First-principles data

r²SCAN run on GaSe (space group Fm-3m) finished: crystallographic density D_x = 6.032 g/cm3, average nearest-neighbor distance = 2.735 Å, a = 5.471 Å, ⟨d⟩ from the Ga site to its 6 NNs = 2.735 Å [measured: GaSe (phase not stated): density = 5.03 g/cm³ (298 K)]
r²SCAN run on Cu6MgGe (space group Cmmm), Cmmm order finished: crystallographic density D_x = 7.887 g/cm3, average nearest-neighbor distance = 2.545 Å, a = 5.316 Å, cell length b = 15.99 Å, c-axis lattice parameter = 7.108 Å
r²SCAN run on B₄P₃As (space group Amm2) finished: crystallographic density D_x = 3.610 g/cm3, average nearest-neighbor distance = 1.970 Å, a = 3.249 Å, cell length b = 6.500 Å, c-axis lattice parameter = 9.194 Å, ⟨d⟩ from the As site to its 4 NNs = 2.035 Å
GGA-PBEsol run on FeMn₄Ni₄ (space group I4/mmm) (remark: not the ground state; doubtful) finished: crystallographic density D_x = 9.216 g/cm3, average nearest-neighbor distance = 2.396 Å, a = 7.303 Å, c-axis lattice parameter = 3.449 Å, ⟨d⟩ from the Mn site to its 12 NNs = 2.431 Å
GGA-PBEsol run on Ni₄Ga₃Ge (space group R3) finished: crystallographic density D_x = 8.791 g/cm3, average nearest-neighbor distance = 2.383 Å, a = 6.542 Å, c-axis lattice parameter = 7.897 Å, ⟨d⟩ from the Ni site to its 13 NNs = 2.634 Å
r²SCAN run on Ni₅AgCu₄Sb₂ (space group Cm) finished: crystallographic density D_x = 9.585 g/cm3, average nearest-neighbor distance = 2.505 Å, a = 14.02 Å, cell length b = 4.268 Å, c-axis lattice parameter = 5.682 Å, angle β between the conventional lattice vectors a and c = 113.7 °
GGA-PBEsol run on WNbCN (space group P4/mmm) finished: crystallographic density D_x = 12.04 g/cm3, average nearest-neighbor distance = 2.172 Å, a = 3.101 Å, c-axis lattice parameter = 4.343 Å, ⟨d⟩ from the W site to its 6 NNs = 2.186 Å
r²SCAN run on LiVIrAl (space group F-43m) finished: crystallographic density D_x = 8.744 g/cm3, average nearest-neighbor distance = 2.576 Å, a = 5.949 Å, ⟨d⟩ from the V site to its 8 NNs = 2.576 Å
r²SCAN run on Ba2FeNbO6 (space group P4/mmm), started as Cm finished: crystallographic density D_x = 6.417 g/cm3, average nearest-neighbor distance = 2.149 Å, a = 4.032 Å, c-axis lattice parameter = 8.266 Å, d_min(Fe–any atom) = 2.016 Å
GGA-PBEsol run on MgNi₆Ga (space group P4/mmm) finished: crystallographic density D_x = 8.189 g/cm3, average nearest-neighbor distance = 2.488 Å, a = 3.571 Å, c-axis lattice parameter = 7.094 Å, ⟨d⟩ from the Ni site to its 12 NNs = 2.520 Å
r²SCAN run on Ba₄Al₆O₁₂S (space group I-43m) finished: crystallographic density D_x = 3.615 g/cm3, average nearest-neighbor distance = 1.976 Å, a = 9.507 Å, ⟨d⟩ from the S site to its 4 NNs = 3.134 Å
GGA-PBEsol run on ReRuIr4 (space group P2/m) finished: crystallographic density D_x = 20.90 g/cm3, average nearest-neighbor distance = 2.668 Å, a = 4.681 Å, cell length b = 2.700 Å, c-axis lattice parameter = 6.639 Å, angle β between the conventional lattice vectors a and c = 90.10 °
r²SCAN run on Ta₇Pt (space group I4/mmm) finished: crystallographic density D_x = 17.28 g/cm3, average nearest-neighbor distance = 2.812 Å, a = 4.616 Å, c-axis lattice parameter = 13.18 Å, average Ta-site bond length (first coordination sphere) = 2.988 Å
HSE06+D3 run on C₄H₆Cl₁₀Ge₄ (space group P-1) finished: crystallographic density D_x = 2.340 g/cm3, average nearest-neighbor distance = 1.669 Å, a = 6.392 Å, cell length b = 8.563 Å, c-axis lattice parameter = 9.331 Å, ⟨d⟩ from the Ge site to its 4 NNs = 2.064 Å
r²SCAN run on AgZnGa₂ (space group Cmcm) finished: crystallographic density D_x = 7.346 g/cm3, average nearest-neighbor distance = 2.547 Å, a = 3.993 Å, cell length b = 8.905 Å, c-axis lattice parameter = 7.953 Å, ⟨d⟩ from the Ag site to its 9 NNs = 2.690 Å
GGA-PBEsol run on Rb₃NiH₆ (space group Fm-3m) finished: crystallographic density D_x = 3.403 g/cm3, average nearest-neighbor distance = 1.984 Å, a = 8.559 Å, ⟨d⟩ from the Ni site to its 6 NNs = 1.567 Å
HSE run on Cs₂PbF₂Br₂Cl₂ (space group Fmmm) finished: crystallographic density D_x = 4.119 g/cm3, average nearest-neighbor distance = 2.675 Å, a = 10.19 Å, cell length b = 10.75 Å, c-axis lattice parameter = 10.92 Å, ⟨d⟩ from the Pb site to its 2 NNs = 2.096 Å
r²SCAN run on Sc₂ZrNiCu₂Ga₃ (space group Cm) finished: crystallographic density D_x = 6.691 g/cm3, average nearest-neighbor distance = 2.584 Å, a = 13.76 Å, cell length b = 6.967 Å, c-axis lattice parameter = 6.873 Å, angle β between the conventional lattice vectors a and c = 119.8 °
GGA-PBEsol run on A-type scandium(III) oxide finished: crystallographic density D_x = 4.215 g/cm3, average nearest-neighbor distance = 2.097 Å, a = 3.362 Å, c-axis lattice parameter = 5.550 Å, d_min(Sc–any atom) = 2.025 Å [measured: Sc2O3 (body-centred cubic, Ia-3): density = 3.864 g/cm³]
GGA-PBEsol run on VZn₇ (space group Fm-3m) finished: crystallographic density D_x = 7.649 g/cm3, average nearest-neighbor distance = 2.692 Å, a = 7.615 Å, ⟨d⟩ from the V site to its 12 NNs = 2.692 Å
GGA-PBEsol run on Al₄S₄SeTe (space group C2/m) finished: crystallographic density D_x = 3.015 g/cm3, average nearest-neighbor distance = 2.321 Å, a = 11.20 Å, cell length b = 3.713 Å, c-axis lattice parameter = 11.93 Å, angle β between the conventional lattice vectors a and c = 100.3 °
r²SCAN run on NiCo₂Ge₂ (space group P4/mbm) finished: crystallographic density D_x = 8.959 g/cm3, average nearest-neighbor distance = 2.366 Å, a = 6.661 Å, c-axis lattice parameter = 2.689 Å, ⟨d⟩ from the Ni site to its 14 NNs = 2.760 Å
r²SCAN run on Pd₄Al (space group I4/m) finished: crystallographic density D_x = 10.26 g/cm3, average nearest-neighbor distance = 2.720 Å, a = 6.112 Å, c-axis lattice parameter = 3.923 Å, ⟨d⟩ from the Pd site to its 12 NNs = 2.748 Å
r²SCAN+rVV10 run on NbHfPt₂Te₈ (space group C2/m) finished: crystallographic density D_x = 8.464 g/cm3, average nearest-neighbor distance = 2.761 Å, a = 25.48 Å, cell length b = 3.936 Å, c-axis lattice parameter = 6.832 Å, angle β between the conventional lattice vectors a and c = 105.5 °
r²SCAN run on TiAu₆Sn (space group C2/m) finished: crystallographic density D_x = 15.54 g/cm3, average nearest-neighbor distance = 2.859 Å, a = 9.108 Å, cell length b = 4.181 Å, c-axis lattice parameter = 8.433 Å, angle β between the conventional lattice vectors a and c = 116.2 °
r²SCAN+D3(BJ) run on Hf₃Ti₂Se₇Te₃ (space group P3m1) finished: crystallographic density D_x = 6.818 g/cm3, average nearest-neighbor distance = 2.660 Å, a = 3.732 Å, c-axis lattice parameter = 31.63 Å, ⟨d⟩ from the Ti site to its 6 NNs = 2.633 Å
r²SCAN run on Mn₂IrZn₂PtAl₂ (space group P-4m2) finished: crystallographic density D_x = 10.04 g/cm3, average nearest-neighbor distance = 2.630 Å, a = 4.378 Å, c-axis lattice parameter = 5.884 Å, ⟨d⟩ from the Zn site to its 8 NNs = 2.637 Å
HSE run on Hg₄P₆N₁₂S (space group I-43m) finished: crystallographic density D_x = 6.398 g/cm3, average nearest-neighbor distance = 1.779 Å, a = 8.513 Å, ⟨d⟩ from the Hg site to its 3 NNs = 2.289 Å
r²SCAN run on Zr₂Ta₅ (space group I4/mmm) finished: crystallographic density D_x = 13.21 g/cm3, average nearest-neighbor distance = 2.884 Å, a = 3.339 Å, c-axis lattice parameter = 24.52 Å, ⟨d⟩ from the Zr site to its 14 NNs = 3.253 Å
rev-vdW-DF2 run on PbSe (lead(II) selenide) (space group P6₃mc) finished: crystallographic density D_x = 7.433 g/cm3, average nearest-neighbor distance = 2.830 Å, a = 4.157 Å, c-axis lattice parameter = 17.09 Å, ⟨d⟩ from the Pb site to its 3 NNs = 2.830 Å [measured: PbSe (clausthalite, Fm-3m): density = 8.1 g/cm³ (288 K)]
r²SCAN run on Nb₂GeO₆ (space group C2/c) finished: crystallographic density D_x = 5.169 g/cm3, average nearest-neighbor distance = 1.884 Å, a = 16.80 Å, cell length b = 4.885 Å, c-axis lattice parameter = 5.548 Å, angle β between the conventional lattice vectors a and c = 90.61 °
r²SCAN run on Cs₃RbLi₂BiAs (space group P3m1) finished: crystallographic density D_x = 3.950 g/cm3, average nearest-neighbor distance = 3.363 Å, a = 5.250 Å, c-axis lattice parameter = 13.77 Å, average Li-site bond length (first coordination sphere) = 3.318 Å